Calculated properties

[PBEsol+U] Eu₂GeSe₄ (P2₁): elastic constant (C44) = 18.4 GPa, elastic constant (C55) = 21.9 GPa, elastic constant (C66) = 15.6 GPa, elastic constant (C15) = -7.8 GPa, elastic constant (C25) = 1.8 GPa, elastic constant (C35) = 4.4 GPa
[DFT-r2SCAN] LiAsSe2 (Cc): elastic constant (C44) = 11.2 GPa, elastic constant (C55) = 19.1 GPa, elastic constant (C66) = 12.6 GPa, elastic constant (C15) = 0.6 GPa, elastic constant (C25) = 0.8 GPa, elastic constant (C35) = -8.0 GPa
[r2SCAN+rVV10 and r2SCAN] BaAu2SnS4 (C2221): elastic constant (C44) = 11.6 GPa, elastic constant (C55) = 22.9 GPa, elastic constant (C66) = 17.0 GPa
[r2SCAN+rVV10 and r2SCAN] TeOF2 (P21): elastic constant (C44) = 30.7 GPa, elastic constant (C55) = 11.6 GPa, elastic constant (C66) = 44.5 GPa, elastic constant (C15) = 5.4 GPa, elastic constant (C25) = -5.3 GPa, elastic constant (C35) = 6.7 GPa
[r2SCAN+U and HSE06] In₂NiO₆Sn (R3): elastic constant (C11) = 305 GPa, elastic constant (C12) = 154 GPa, elastic constant (C13) = 116 GPa, elastic constant (C33) = 232 GPa, elastic constant (C44) = 72.3 GPa, elastic constant (C14) = 7.1 GPa
[r2SCAN+rVV10 and r2SCAN] Ba2ZnP2 (Cmc21): elastic constant (C11) = 99.3 GPa, elastic constant (C12) = 26.7 GPa, elastic constant (C13) = 20.8 GPa, elastic constant (C22) = 55.1 GPa, elastic constant (C23) = 32.9 GPa, elastic constant (C33) = 51.8 GPa
[r2SCAN+rVV10 and r2SCAN] Au₂BaGeS₂Se₂ (C2): elastic constant (C11) = 58.2 GPa, elastic constant (C12) = 24.3 GPa, elastic constant (C13) = 31.6 GPa, elastic constant (C22) = 48.2 GPa, elastic constant (C23) = 22.9 GPa, elastic constant (C33) = 69.9 GPa
[DFT-r2SCAN] Ca4DyO(BO3)3 (Cm): elastic constant (C11) = 182 GPa, elastic constant (C12) = 71.3 GPa, elastic constant (C13) = 86.0 GPa, elastic constant (C22) = 186 GPa, elastic constant (C23) = 72.3 GPa, elastic constant (C33) = 170 GPa
[DFT-r2SCAN] F₅SbSn (Cc): elastic constant (C44) = 13.8 GPa, elastic constant (C55) = 14.8 GPa, elastic constant (C66) = 5.3 GPa, elastic constant (C15) = 16.5 GPa, elastic constant (C25) = -1.5 GPa, elastic constant (C35) = 8.3 GPa
[r2SCAN+rVV10 and r2SCAN] AuPS₂ (Pm): elastic constant (C46) = -1.8 GPa
[r2SCAN+rVV10 and r2SCAN] Ag₂AlInTe₄ (I-4): elastic constant (C11) = 60.4 GPa, elastic constant (C12) = 40.1 GPa, elastic constant (C13) = 41.4 GPa, elastic constant (C33) = 57.5 GPa, elastic constant (C44) = 20.6 GPa, elastic constant (C66) = 20.9 GPa
[r2SCAN+rVV10 and r2SCAN] AlGa₄Sb₅ (R3m): elastic constant (C11) = 108 GPa, elastic constant (C12) = 33.6 GPa, elastic constant (C13) = 27.3 GPa, elastic constant (C33) = 114 GPa, elastic constant (C44) = 30.3 GPa, elastic constant (C14) = -9.1 GPa
[r2SCAN+rVV10 and r2SCAN] CdMgP₄Sn₂ (I-4): elastic constant (C11) = 91.9 GPa, elastic constant (C12) = 52.5 GPa, elastic constant (C13) = 54.1 GPa, elastic constant (C33) = 88.9 GPa, elastic constant (C44) = 41.4 GPa, elastic constant (C66) = 39.4 GPa
[r2SCAN+U and HSE06] In3MoO7 (P21): elastic constant (C46) = 17.3 GPa
[r2SCAN+rVV10 and r2SCAN] GeI₃Rb (P2₁2₁2₁): elastic constant (C44) = 9.6 GPa, elastic constant (C55) = 11.5 GPa, elastic constant (C66) = 14.9 GPa
[r2SCAN+rVV10 and r2SCAN] Ag₂CdSSiTe₃ (Cm): elastic constant (C46) = -0.6 GPa